First-principles data

Formula; Symmetry; System; Method; Remark; Result
Cd2 Co1 O6 Te1; Fm-3m; -; DFT (PBE); doubtful; average distance from each atom to its closest neighbor 2.125 Å
SnPbGe2 (tin lead germanide); Pmm2; under biaxial strain of -2.4% in the (100) plane, other dimensions fixed; DFT (PBEsol); -; "average distance from each atom to its closest neighbor 2.577 Å; shortest Pb–neighbor distance in the first coordination shell 2.673 Å; longest Pb bond length in the first coordination shell 2.816 Å"
intermetallic Mn3Ag2Cu5; P4/mmm; lattice parameters set to Mn3Ag2Zn5 values; DFT (PBEsol); -; "average distance from each atom to its closest neighbor 2.634 Å; average distance from the Cu site to its 12 nearest neighbors 2.691 Å"
MgZnO2 (magnesium zinc oxide); P-4m2; +1.8% [110]/[001] shear strain; DFT (PBEsol); -; "average distance from each atom to its closest neighbor 1.969 Å; shortest Mg–neighbor distance in the first coordination shell 1.965 Å; longest Mg bond length in the first coordination shell 1.984 Å"
CuIn2Al3O8; Cm; +1.6% biaxial strain in the (001) plane, other dimensions held; DFT (PBE); -; "average distance from each atom to its closest neighbor 1.920 Å; shortest Al–neighbor distance in the first coordination shell 1.805 Å; longest Al bond length in the first coordination shell 2.018 Å"
2H-gold; -; -; DFT (PBEsol); doubtful; "average distance from each atom to its closest neighbor 2.867 Å; average distance from the Au site to its 12 nearest neighbors 2.887 Å"
intermetallic Fe2PtNi5; Pmmm; lattice parameters set to Fe2CoNi5 values; DFT (PBE); -; "average distance from each atom to its closest neighbor 2.457 Å; average distance from the Pt site to its 12 nearest neighbors 2.541 Å"
CrNbO4; I41md; on the lattice of VNbO4; DFT (PBE); -; "average distance from each atom to its closest neighbor 1.947 Å; average distance from the Cr site to its 6 nearest neighbors 2.005 Å"
intermetallic YIr; Pm-3m; lattice parameters set to LuIr values; r2SCAN meta-GGA; -; "average distance from each atom to its closest neighbor 2.895 Å; average distance from the Y site to its 8 nearest neighbors 2.895 Å"
HfMoTe4 (hafnium molybdenum telluride); -; two-dimensional (2D) nanosheet; DFT (PBEsol); -; "average distance from each atom to its closest neighbor 2.761 Å; thickness between the outermost atoms 3.868 Å; a-axis lattice constant 3.632 Å; b lattice parameter 6.244 Å; average distance from the Hf site to its 6 nearest neighbors 2.847 Å"
intermetallic CoPd; P-6m2; lattice parameters set to CoAg values; DFT (PBE); -; "average distance from each atom to its closest neighbor 2.719 Å; average distance from the Pd site to its 12 nearest neighbors 2.748 Å"
YGa4N5; R-3m; on the lattice of YSc4N5; DFT (PBE); -; "average distance from each atom to its closest neighbor 2.284 Å; average distance from the Ga site to its 6 nearest neighbors 2.276 Å"
Cs2LuAgI6 (cesium lutetium silver iodide); Fm-3m; +2.25% [110]/[001] shear strain; DFT (PBEsol); -; "average distance from each atom to its closest neighbor 3.182 Å; shortest Lu–neighbor distance in the first coordination shell 2.940 Å; longest Lu bond length in the first coordination shell 2.940 Å"
AsGaSe2Te; -; sheet, +3% biaxial strain in its plane; DFT (PBEsol); -; "average distance from each atom to its closest neighbor 2.630 Å; thickness between the outermost atoms 6.200 Å; shortest Ga–neighbor distance in the first coordination shell 2.610 Å; longest Ga bond length in the first coordination shell 2.793 Å"
In2ScGaO6 (indium scandium gallium oxide); P-6m2; lattice parameters set to In2ScAlO6 values; DFT (PBEsol); -; "average distance from each atom to its closest neighbor 2.015 Å; average distance from the Ga site to its 5 nearest neighbors 1.935 Å"
ScGaN2; P4/mmm; on the lattice of ScAlN2; DFT (PBEsol); -; "average distance from each atom to its closest neighbor 2.147 Å; average distance from the Ga site to its 6 nearest neighbors 2.151 Å"
Li2CuSn; F-43m; on the lattice of Li2AuSn; DFT (PBEsol); -; "average distance from each atom to its closest neighbor 2.787 Å; average distance from the Cu site to its 8 nearest neighbors 2.787 Å"
Al1 As2 Ga3 Sb2; R3m; under biaxial strain of +2.25% in the (0001) plane, other dimensions fixed; DFT (PBE); -; "average distance from each atom to its closest neighbor 2.583 Å; shortest Sb–neighbor distance in the first coordination shell 2.678 Å; longest Sb bond length in the first coordination shell 2.718 Å"
C1 Mo1 Si1 Ta1; R3m; under biaxial strain of +1.6% in the (0001) plane, other dimensions fixed; r2SCAN meta-GGA; -; "average distance from each atom to its closest neighbor 2.295 Å; shortest Mo–neighbor distance in the first coordination shell 2.127 Å; longest Mo bond length in the first coordination shell 2.127 Å"
KHg2; Imma; +2.4% uniaxial strain along [100], other dimensions held; DFT (PBE); -; "average distance from each atom to its closest neighbor 3.351 Å; shortest Hg–neighbor distance in the first coordination shell 3.185 Å; longest Hg bond length in the first coordination shell 3.262 Å"
RbOs2S6 (rubidium osmium sulfide); Fd-3m; lattice parameters set to CsOs2S6 values; DFT (PBE); -; "average distance from each atom to its closest neighbor 2.490 Å; average distance from the Rb site to its 6 nearest neighbors 3.616 Å"
YNiGe3 (yttrium nickel germanide); Cmmm; lattice parameters set to YNiSi3 values; DFT (PBEsol); -; "average distance from each atom to its closest neighbor 2.373 Å; average distance from the Ge site to its 3 nearest neighbors 2.310 Å"
La2InAl2Sb (lanthanum indium aluminum antimonide); Imm2; under biaxial strain of -3% in the (001) plane, other dimensions fixed; DFT (PBEsol); -; "average distance from each atom to its closest neighbor 2.792 Å; shortest Al–neighbor distance in the first coordination shell 2.513 Å; longest Al bond length in the first coordination shell 2.603 Å"
Ge1 In2 S2 Te2; Imm2; lattice parameters set to GeAs2S2Te2 values; DFT (PBE); -; "average distance from each atom to its closest neighbor 2.600 Å; mean distance between the In site and its first-shell neighbors 2.829 Å"